protolytic cleavage of a ligand from InCl3 by CH3CH(CH3)OH yielding In(CH3CH(CH3)O)Cl2 and HCl in the gas phase; collision-limit rate theory on ωB97M-V//ωB97X-D3(BJ) (remark: this method missed its lab check on rates; no saddle was found, and the real rate may be far lower); decadic logarithm of an upper limit on the probability that a collision results in reaction at 100 °C in the high-pressure limit -11.6; decadic logarithm of an upper limit on the probability that a collision results in reaction at 200 °C in the high-pressure limit -9.5; decadic logarithm of an upper limit on the probability that a collision results in reaction at 300 °C in the high-pressure limit -8.1; decadic logarithm of an upper limit on the probability that a collision results in reaction at 400 °C in the high-pressure limit -7.2
amorphous In-Ga-Zn oxide (In:Ga:Zn = 2:3:1), In atom (bonded to 6 O at 2.11 to 2.39 Å), defect-free, quenched sample 8; LAK on r2SCAN geometries (remark: such values missed their lab check, which had only other elements; a learned potential made the glass; the sign means little, as η is near 1); ¹¹⁵In quadrupolar coupling constant C_Q -143 MHz
Zr(NMe2)4 adsorbed on bare β-Si3N4(0001), coverage 0.67 per nm², intact; RPBE-D3//r2SCAN+rVV10 (remark: not checked against measurements; partly dissociated, with a bond stretched by over 18%; the surface is metastable, as it has a lower form); E_ads (negative for stable adsorption) -7.56 eV
the reaction Rh(acac)(CO)2* → Rh(CO)2* + acac* on Rh(211) precovered with 1.7 acac per nm², 1.78 nm² cell, acac: acetylacetonate; harmonic transition-state theory on optB88-vdW//rev-vdW-DF2 (remark: the same calculation in rev-vdW-DF2 missed its lab check on clean surfaces' barriers; may be too fast, as any rise to the separated fragments isn't counted); decadic logarithm of the forward rate coefficient in s⁻¹ at 200 °C 5.5; decadic logarithm of the forward rate coefficient in s⁻¹ at 300 °C 6.6; decadic logarithm of the forward rate coefficient in s⁻¹ at 400 °C 7.4
a-Ga-Zn-O (cation ratio Ga:Zn = 1:1), Zn atom (bonded to 5 O at 1.91 to 2.28 Å), sample 6, generated by quenching, no defect introduced; LAK on r2SCAN geometries (remark: such values missed their lab check; a learned potential made the glass; the sign means little, as η is near 1); electric quadrupole interaction constant C_Q(⁶⁷Zn) 13.6 MHz
Al5W intermetallic [P6_322], C at an interstitial site next to a vacant Al site, V_Al at Wyckoff 2d; DFT (r2SCAN) (remark: not checked against measurements); formation energy above that of the most favorable C site, at the Al-rich extreme where the formation energy of a native defect falls to zero 1.58 eV; formation energy above that of the most favorable C site, at the W-rich extreme where the formation energy of a native defect falls to zero 1.05 eV; formation energy relative to the most stable C site, at the midpoint of the chemical potential range 1.32 eV
wurtzite GaN [P63mc], Mn on Ga's site next to Sn on Ga's site, net spin 3 μB at charge +2 and 4 μB at charge +1; hybrid DFT (HSE06) (remark: the pair isn't bound at some charges); (+2/+1) charge transition level above the VBM 0.44 eV; (+2/+1) charge transition level below the CBM 2.77 eV
Si3H8* → SiH3SiH2* + SiH3* on Cl-precovered, Si-terminated Mo3Si(110) (8.9 Cl/nm²), surface cell area 1.35 nm²; harmonic transition-state theory on r2SCAN+rVV10//rev-vdW-DF2 (remark: the same calculation in rev-vdW-DF2 missed its lab check on clean surfaces' barriers; the layer rearranges into a higher form than its reference, and a lower one may exist; DFT didn't follow the whole path); decadic logarithm of the forward rate coefficient in s⁻¹ at 200 °C -15.9; decadic logarithm of the forward rate coefficient in s⁻¹ at 300 °C -11.5; decadic logarithm of the forward rate coefficient in s⁻¹ at 400 °C -8.3; log₁₀(k_−1/s⁻¹), reverse step, per site with θ = 1 for each reacting adsorbate, T = 300 °C 4.4; decadic logarithm of the reactive sticking coefficient at 300 °C in the absence of blocking by the layer -24.2
gas-phase transfer of a methyl group from MeCpPtMe3 to TiCl4, yielding MeCpPtMe2Cl and Ti(CH3)Cl3; PW6B95-D3(BJ)//ωB97X-D3(BJ) (remark: not checked against measurements); Δ_rH(298 K) 79.0 kJ/mol
the gas-phase protolysis GeH(NH2)3 + NH3 → Ge(NH2)4 + H2; transition-state theory with Eckart tunneling on ωB97M-V//ωB97X-D3(BJ) (remark: this method missed its lab check on rates); log10 of the bimolecular rate constant in cm³/(molecule·s) at 100 °C (high-pressure limit) -35.9; log10 of the bimolecular rate constant in cm³/(molecule·s) at 200 °C (high-pressure limit) -31.4; log10 of the bimolecular rate constant in cm³/(molecule·s) at 300 °C (high-pressure limit) -28.4; log10 of the bimolecular rate constant in cm³/(molecule·s) at 400 °C (high-pressure limit) -26.2
Q³ α-cristobalite SiO2(101) surface (4.9 SiOH nm⁻²), band of the O-H stretch of weakly hydrogen-bonded OH bonded to Si (the lower in wavenumber of 2 such; one mode per cell) at the reacting site before the step O-H* + Ir(MeCp)(chd) → O-Ir(chd)* + MeCpH (chd = 1,3-cyclohexadiene), cell area 1.6 nm²; DFT (PBEsol) (remark: not checked against measurements; rough, from few k-points); per-cell infrared absorption intensity summed over x and y in the surface plane 520 km/mol
polar orthorhombic (Pca21) ZrO2 with La on 6.25% of the cation sites and W on 3.12% of the cation sites, stress-free, one quasi-random Zr29La2WO64 cell, uniform polarization reversal through the tetragonal structure; DFT (r2SCAN) (remark: the same calculation in r2SCAN+rVV10 missed its lab check; real films switch at far lower fields); homogeneous-switching coercive field from the path's steepest slope, forward 6.5 MV/cm; intrinsic coercive field from max. dE/dP along the path, backward switching 7.5 MV/cm
O vacancy near the interface of an amorphous Al2O3 layer on a MoS2 monolayer, at a depth of 2.8 Å in amorphous Al2O3 from interface 2, 3-fold coordinated by Al; r2SCAN+rVV10 (remark: one site in one model; a nearby site is lower; a lower state of another sort isn't counted; includes a wider rearrangement of the stack; a lower structure may be missing; the same calculation in HSE06 missed its lab check); effective correlation energy U_eff at charge state +1 0.18 eV
the reaction Ir(MeCp)(chd)* → Ir(cyclo[C(CH2)CHCHCHCH])(chd)* + H* on Ir(211) precovered with 7.7 CO per nm², 1.82 nm² cell, chd: 1,3-cyclohexadiene; harmonic transition-state theory on RPBE//rev-vdW-DF2 (remark: any barrier to entering the layer is left out; may be too fast, as any rise to the separated fragments isn't counted); decadic logarithm of the reactive sticking coefficient at 300 °C in the absence of blocking by the layer -44.8
CHOH adsorbed on Ru(0001) precovered with 1.9 chd per nm², 1.59 nm² cell, chd: 1,3-cyclohexadiene; r2SCAN+rVV10//rev-vdW-DF2 (remark: the same calculation in rev-vdW-DF2 missed its lab check on clean surfaces; an adsorbed state may be short-lived); formation energy referenced to gas-phase CH4, H2O and H2 1.30 eV
(2×1)-reconstructed Ge(100) surface with each dimer capped by one SH and one H and all SH on the same side of the row, band of the bend of GeH bonded to three Ge (8 modes per cell) at the reacting site before the step S-H* + HfCl4 → S-HfCl3* + HCl, cell area 1.3 nm²; r2SCAN+rVV10; harmonic frequency ω of the band's lowest-frequency mode 534 cm-1; maximum harmonic wavenumber among the band's modes 555 cm-1
monoclinic HfO2 [P21/c], F on O's site next to Ti on Hf's site, on the O site with 3 Hf neighbours at a mean 2.08 Å, net spin 1 μB at charge 0 and 2 μB at charge -1; DFT (r2SCAN) (remark: this method missed its lab check); (0/-1) charge transition level above the VBM 4.11 eV; (0/-1) charge transition level below the CBM 0.47 eV
V_O + 2H defect close to the Si4O5N2/Si(001) interface, in the amorphous Si4O5N2, 1.5 Å away from interface 1; hybrid DFT (HSE06) (remark: one site in one model; not checked against measurements); total binding energy with respect to 2 isolated H atoms (positive = stable), with the charge state held at 0 4.66 eV; energy gained on binding 2 isolated hydrogen atoms, Fermi level at the VBM of Si 4.66 eV; energy gained on binding 2 isolated hydrogen atoms, Fermi level at mid-gap of Si 4.66 eV; energy gained on binding 2 isolated hydrogen atoms, Fermi level at the CBM of Si 4.66 eV
isolated slab with 6 metal-atom layers built from bulk ferroelectric Pca21 ZrO2 in the (100) orientation, polarization along c, 1×2 in-plane cell, no adsorbates, 1 Hf-for-Zr substitutions per 51 Å² cell, dopants one cation layer below the surface; LDA on r2SCAN+rVV10 geometries (remark: the same calculation in r2SCAN+rVV10 missed its lab check; the doped film is only metastable; the doped film is only metastable with the dopants in the middle); segregation energy from the film's middle (negative if favorable) 0.018 eV per Hf
Al7BN8 [Cm], Nb substitutional on Al, ordered compound, not a random alloy, Wyckoff site 4b, 4 × N at d_avg = 1.90 Å; hybrid DFT (HSE06) (remark: less sure for a partly filled d or f shell; the host's gap may be too narrow); (+2/+1) charge transition level above the VBM 2.82 eV; (+2/+1) charge transition level below the CBM 2.23 eV; (+1/0) charge transition level above the VBM 3.44 eV; (+1/0) charge transition level below the CBM 1.61 eV; (0/-1) charge transition level above the VBM 4.13 eV; (0/-1) charge transition level below the CBM 0.91 eV
interstitial O near the interfaces of HfO2 over SiO2 on Si(110), 2.3 Å into the amorphous HfO2 from interface 3, the second interface of SiO2 with HfO2, bonded to 3 Hf + 1 O at charge 0, bonded to 2 Hf at charge -2, Fermi level at the VBM of Si, against O2 molecules; DFT (r2SCAN) (remark: one site in one model; not checked against measurements); defect formation energy E_f for q = 0 0.58 eV
bixbyite indium oxide, Mg substitutional on In next to a Zr substitutional on In, charge +1, spin 1/2, on the In site with 6 O at a mean 2.18 Å and the In site with 6 O at a mean 2.19 Å, about C1 symmetry, nucleus: Mg with 6 O at 2.12 to 2.20 Å, part of the defect, 2.19 Å from the atom with the most spin; DD-PBE0 on HSE06 geometries (remark: the isotropic part lacks core polarization); isotropic part of the ²⁵Mg hyperfine tensor 1.98 MHz; ²⁵Mg axial hyperfine parameter b (A∥ = a + 2b) -0.22 MHz
amorphous Ga-Zn oxide (Ga:Zn = 5:1), O atom (bonded to 3 Ga; 2.74 Å from the defect) at interstitial H (charge +1; as a hydroxyl; nearest metals Ga at 2.3 Å, Ga at 2.4 Å, Ga at 2.7 Å, Ga at 2.9 Å and Ga at 3.1 Å); LAK on r2SCAN geometries (remark: such values missed their lab check; a learned potential made the glass); nuclear quadrupole coupling constant C_Q of ¹⁷O 4.92 MHz
planar-constrained hexagonal h-ZnS with 50% of the cations replaced by Mg, zero external stress, random alloy modelled by one Zn24Mg24S48 SQS; r2SCAN+rVV10 (remark: the same calculation in HSE06 missed its lab check); computed E_gap (counting any defect levels) 2.29 eV